First-principles data

gas-phase reaction MnCp(CO)2(NMe3) → MnCp(CO)(NMe3) + CO by a collision-limit estimate on PBE0-D3(BJ) (remark: not checked against measurements; a ground state's spin is unsure) → upper-limit estimate of log10(k∞ / s⁻¹) at T = 200 °C 2.9
interstitial O near the interface of SiO2 on 4H-SiC(1-100), 0.1 Å into the amorphous SiO2 from interface 2, bonded to 1 C + 2 Si at charge +2, bonded to 2 Si at charge -2 by DFT-HSE06 (remark: one site in one model) → total spin moment in charge state +2 0.00 μB, minimum bond length at the O atom (O–C bond), charge state +2 1.330 Å, IAO charge on the oxygen atom (q = +2) -0.51 e
diamond(111), with one H on each top C atom, after adsorbing 9.1 O per nm², reaction H2O(g) → O(surface) + H2(g), 0.88 nm² cell by (RPA+rSE)@PBEsol//r2SCAN+rVV10 (remark: r2SCAN+rVV10 missed its lab check on metals) → mean ΔE_rxn from zero up to this coverage 0.54 eV
aqueous cleavage of the Si-Si bond of Si(OH)3-SiH2CH3 (a cluster model of carbon-doped silicon) by HF, 1 M etchant, 3 more waters treated explicitly, associative channel, distinct from the lowest-lying path found by ωB97M-V/C-PCM//B3LYP-D4 (remark: this method missed its lab check) → activation free energy at 25 °C (largest rise from the reactants or any earlier minimum) 129.4 kJ/mol